transition-state theory on rev-vdW-DF2//r2SCAN+rVV10 predicts that the reaction O-H* + Hf(NMe2)4 → O-Hf(NMe2)3* + HNMe2 (Hf(NMe2)4 = tetrakis(dimethylamido)hafnium) at a full inhibitor layer of imidazole (bound by imidazole + OH* → C3H3N2* + H2O; 3.3 per nm²) on a-HfO2 with an OH site density of 6.7 sites/nm² (lateral cell area 1.19 nm², under 10 Pa of gas) (remark: not checked against measurements; one patch of a glass that a learned potential made; with estimated vibrations) has a log10 of the net rate per site in s⁻¹, ignoring competing reactions (150 °C) of 4.1, a log10 of the net rate per site in s⁻¹, ignoring competing reactions (250 °C) of 4.0 and a log10 of the net rate per site in s⁻¹, ignoring competing reactions (350 °C) of 2.8.